DFT results

formula & space group & system & theory & result & expt. \\
\hline
wurtzite zinc oxide & P6_3mc & strained +4.5% in shear between [1-100] and [11-20] & hybrid DFT (HSE06) & calculated min. direct gap 2.452 eV; strain energy per atom 3.458 meV/atom; shear stress σs 2.067 GPa & unstrained ZnO (P63mc): band gap 3.2 eV (300 K) \\
MgCdZn2S4 & P-42m & +2% biaxial strain in the (001) plane & mBEEF & calculated min. direct gap 2.749 eV & - \\
Te2Se & R3m & under biaxial strain of +1.2% in the (0001) plane & MN15 & calculated min. direct gap 1.851 eV & - \\
KHf2N3 & P-3m1 & - & DSH & calculated min. direct gap 3.900 eV & - \\